Simulation summary

LaAlO3 glass, one Kr atom, at one cell's bottleneck, in a ring of 1 Al, 4 La and 5 O atoms, centred 1.32 Å from the nearest atom of the undisturbed glass, closest contact Kr to O 2.73 Å by r²SCAN+rVV10 (remark: a learned potential made the glass; bonds of the glass change; a lower path may be missing) -> hop length d over the migration barrier 1.8 Å, maximum net displacement of a glass atom in the jump over the barrier 2.5 Å, energy barrier for that single jump from its higher-energy side at coarser settings 0.70 eV, single-hop migration barrier from the deeper site (coarser settings) 1.65 eV
Ga2O3 in the amorphous phase, O atom (bonded to 3 Ga; 2.67 Å from the defect) at an O vacancy holding one H (charge +1; as H on metal; the missing O was bonded to 3 Ga; nearest metals Ga at 2.0 Å, Ga at 2.0 Å, Ga at 2.2 Å, Ga at 3.1 Å and Ga at 3.3 Å) by r2SCAN (remark: such values missed their lab check; a learned potential made the glass) -> C_Q(¹⁷O) 4.57 MHz, electric field gradient asymmetry parameter 0.68
non-crystalline Ga-Zn oxide of metal composition Ga:Zn = 1:1, Zn atom (bonded to 6 O; 3.85 Å from the defect) at an O vacancy (charge +2; the missing O was bonded to 2 Ga and 2 Zn; nearest metals Ga at 1.9 Å, Zn at 2.2 Å, Zn at 2.3 Å, Ga at 3.3 Å and Zn at 3.6 Å) by HSE06 on r²SCAN geometries (remark: such values missed their lab check; a learned potential made the glass; includes a lasting rearrangement of the glass) -> zinc-67 quadrupolar coupling C_Q 13.0 MHz
atomic Si adsorbed on Si-terminated TaSi2(10-12) precovered with 11.8 Si per nm², surface cell area 1.53 nm² by rev-vdW-DF2 (remark: the surface itself rearranges) -> d_min(Si_ads-Si_surf) 2.37 Å
orthorhombic antipolar ZrO2 (space group No. 61, Pbca) containing lanthanum on 9.38% and vanadium on 9.38% of its cation sites, zero stress, one Zr26La3V3O64 special quasirandom structure (SQS) by PBEsol (remark: not checked against measurements; the polar phase is strongly distorted) -> total energy relative to the ferroelectric orthorhombic phase (Pca21) 32.3 meV per formula unit
the reaction CH2CHCH2* + O* → CH2CHCH* + OH* on Pt(111) by optB88-vdW//rev-vdW-DF2 (remark: the same calculation in rev-vdW-DF2 missed its lab check) -> Ea relative to separately adsorbed reactants 1.51 eV
amorphous 2:1:1 indium-gallium-zinc oxide, O atom (neighbours Ga at 1.82 Å (which has 4 O), Zn at 2.08 Å (4 O), Zn at 2.09 Å (4 O), In at 2.26 Å (4 O); 2.1 Å from the defect) at an O vacancy (charge 0; the missing O was bonded to 1 In and 2 Ga; nearest metals In at 1.6 Å, Ga at 1.7 Å, Ga at 2.2 Å, Zn at 3.4 Å and Zn at 3.5 Å), 1 eV broadening applied, energy calibrant: measured ZnO peak by r²SCAN with half a core hole (remark: not checked against measurements; a learned potential made the glass) -> X-ray absorption cross-section σ at O K-edge peak 1 of 4 1.19 Mb, O K-edge XAS peak cross-section (peak 2 of 4) 0.89 Mb, σ_peak (O K-edge XAS, peak 3 of 4) 0.52 Mb, O K-edge absorption cross section at the 4th of 4 peaks 0.56 Mb
NiCp(NO) adsorbed on Si-terminated NiSi2(111) precovered with 7.8 Cl per nm², surface cell area 1.15 nm² by rev-vdW-DF2 (remark: an adsorbed state may be short-lived) -> longest Ni-C bond length in the adsorbate 2.11 Å, internal C-C bond length of the adsorbate 1.43 Å, Ni–N bond length in the adsorbate 1.61 Å, N–O bond length in the adsorbate 1.17 Å